Calculations on NaSn₆Ge₂₄WTe₃₂ (R3m) with r2SCAN+rVV10 (remark: the magnetic order is undecided) yield a magnetic moment per atom of 0.0 μ_B/atom.